Simulation summary

Compound & Space group & Case & Method & Remark & Theoretical energy band gap [eV] & experimental value \\
\hline
VFe$_2$NiPt & #13 & 2 + 2 superlattice & PBEsol & doubtful & 0.00 & - \\
zirconium(IV) sulfide & #225 & - & HSE06 & - & 0.60 & ZrS2 (phase not stated): band gap = 1.68 eV (single crystal, 298 K, indirect, E perpendicular to c, optical transmission) \\